Simulation summary

Compound	Symmetry	Method	Result	measured
Pd2Sb	Fm-3m, no. 225	DFT (r2SCAN)	theoretical density 9.50 g/cm^3; energy above the convex hull of competing phases 90 meV/atom; atomization energy per atom 3.94 eV per atom; total DOS at the Fermi energy 0.55 per eV per atom	Pd2Sb (naldrettite, Cmc21): density = 10.694 g/cm³ (calculated from X-ray cell)
cubic GeTe	Fm-3m	r2SCAN+D4	theoretical density 6.37 g/cm^3; energy above the convex hull of competing phases 52 meV/atom	density = 5.97 g/cm³ (NaCl type, solid at the melting point)
Li2MgH4	Fd-3m	DFT (r2SCAN)	theoretical density 1.05 g/cm^3; energy above the convex hull of competing phases 36 meV/atom	-
BBeF5	C2, no. 5	r2SCAN+rVV10	theoretical density 2.11 g/cm^3; atomization energy per atom 5.30 eV per atom	-
CaGeO4Zn	I-4, no. 82	DFT (r2SCAN)	theoretical density 4.37 g/cm^3; energy above the convex hull of competing phases 86 meV/atom; atomization energy per atom 4.88 eV per atom	-
AuCuPdZn	Pmmm, no. 47	DFT (PBEsol)	theoretical density 12.84 g/cm^3; total DOS at the Fermi energy 0.19 per eV per atom	-
rock-salt yttrium monosulphide	Fm-3m, no. 225	DFT (r2SCAN)	theoretical density 4.76 g/cm^3; energy above the convex hull of competing phases -45 meV/atom; atomization energy per atom 5.80 eV per atom; total DOS at the Fermi energy 0.45 per eV per atom	density = 4.95 g/cm³ (cubic, theoretical density)
Hg3I	I4/mmm, no. 139	r2SCAN+rVV10	theoretical density 9.86 g/cm^3; energy above the convex hull of competing phases 74 meV/atom; atomization energy per atom 0.99 eV per atom; total DOS at the Fermi energy 0.07 per eV per atom	-
Be2CoNi	Fm-3m, no. 225	DFT (r2SCAN)	theoretical density 6.60 g/cm^3; atomization energy per atom 4.60 eV per atom; total DOS at the Fermi energy 0.33 per eV per atom	-
O5TeW	P21, no. 4	DFT (r2SCAN)	theoretical density 5.97 g/cm^3; energy above the convex hull of competing phases 24 meV/atom; atomization energy per atom 5.24 eV per atom	-
H2NiTa2	I-4, no. 82	DFT (r2SCAN)	theoretical density 13.65 g/cm^3; atomization energy per atom 5.21 eV per atom; total DOS at the Fermi energy 0.43 per eV per atom	-
Al5Cu8Re2	I4/mmm, no. 139	r2SCAN+rVV10	theoretical density 8.90 g/cm^3; energy above the convex hull of competing phases 47 meV/atom; atomization energy per atom 4.72 eV per atom; total DOS at the Fermi energy 0.28 per eV per atom	-
BBe2LiS4	Pmn21, no. 31	DFT (PBEsol)	theoretical density 2.36 g/cm^3	-
S4Sr3Y	R-3m, no. 166	DFT (r2SCAN)	theoretical density 3.90 g/cm^3; energy above the convex hull of competing phases 28 meV/atom; atomization energy per atom 5.05 eV per atom; total DOS at the Fermi energy 0.18 per eV per atom	-
SbCl3 (butter of antimony)	P63/m, no. 176	r2SCAN+rVV10	theoretical density 3.60 g/cm^3; energy above the convex hull of competing phases 129 meV/atom; atomization energy per atom 2.65 eV per atom	SbCl3 (Pnma): density = 3.14 g/cm³ (from unit cell), cohesive energy = 2.61 eV per atom (heats of formation)
CdCsPo3Sc	Cmcm, no. 63	r2SCAN+rVV10	theoretical density 6.84 g/cm^3; energy above the convex hull of competing phases 1 meV/atom; atomization energy per atom 3.22 eV per atom	-
BaLi2Se4Si	I-42m, no. 121	r2SCAN+rVV10	theoretical density 4.14 g/cm^3; energy above the convex hull of competing phases -17 meV/atom; atomization energy per atom 4.06 eV per atom	density = 4.16 g/cm³ (tetragonal, calculated from X-ray cell)
B3C3Y	Cmme, no. 67	DFT (r2SCAN)	theoretical density 3.53 g/cm^3; energy above the convex hull of competing phases 112 meV/atom; atomization energy per atom 6.82 eV per atom; total DOS at the Fermi energy 0.02 per eV per atom	-
Cs4TeS5	Cm	r2SCAN+rVV10	theoretical density 3.93 g/cm^3; energy above the convex hull of competing phases 2 meV/atom; atomization energy per atom 3.13 eV per atom	-
DyZrB4	P6/mmm	DFT (r2SCAN)	theoretical density 7.39 g/cm^3; energy above the convex hull of competing phases -11 meV/atom; total DOS at the Fermi energy 0.22 per eV per atom	-
Cu2PSiTi2	P4mm, no. 99	DFT (r2SCAN)	theoretical density 5.83 g/cm^3; atomization energy per atom 4.90 eV per atom; total DOS at the Fermi energy 0.478 per eV per atom	-
SbBr3 (antimony(III) bromide)	R3c, no. 161	r2SCAN+D3	theoretical density 4.16 g/cm^3; energy above the convex hull of competing phases 24 meV/atom	SbBr3 (phase not stated): density = 4.3 g/cm³ (298 K)
BaCu2Ga	P63/mmc, no. 194	DFT (r2SCAN)	theoretical density 6.18 g/cm^3; energy above the convex hull of competing phases 4 meV/atom; atomization energy per atom 3.42 eV per atom; total DOS at the Fermi energy 0.48 per eV per atom	-
NaSe	P63/mmc	r2SCAN+rVV10	theoretical density 3.45 g/cm^3; energy above the convex hull of competing phases -24 meV/atom	density = 3.35 g/cm³ (Li2O2 type)
KNa2Nb2O14P3	Cc, no. 9	DFT (r2SCAN)	theoretical density 3.45 g/cm^3; atomization energy per atom 5.57 eV per atom	-
Ba5As3	P63/mcm	r2SCAN+rVV10	theoretical density 5.13 g/cm^3; energy above the convex hull of competing phases -20 meV/atom; atomization energy per atom 3.83 eV per atom	-
AuLiTe	F-43m, no. 216	r2SCAN+rVV10	theoretical density 8.36 g/cm^3; atomization energy per atom 3.23 eV per atom; total DOS at the Fermi energy 0.007 per eV per atom	-
CuSiZr	P63/mmc, no. 194	DFT (PBEsol)	theoretical density 6.56 g/cm^3; total DOS at the Fermi energy 0.41 per eV per atom	-
CuSSe	P213, no. 198	DFT (PBEsol)	theoretical density 5.72 g/cm^3; total DOS at the Fermi energy 0.55 per eV per atom	-
ZnPd(CN)4	P42/mcm	DFT (r2SCAN)	theoretical density 2.36 g/cm^3; energy above the convex hull of competing phases 314 meV/atom; atomization energy per atom 5.33 eV per atom	-
OsSc	Pm-3m, no. 221	DFT (r2SCAN)	theoretical density 11.87 g/cm^3; atomization energy per atom 6.42 eV per atom; total DOS at the Fermi energy 1.13 per eV per atom	-
I4Sn2Te3	P-3m1, no. 164	rev-vdW-DF2	theoretical density 5.45 g/cm^3; energy above the convex hull of competing phases 42 meV/atom	-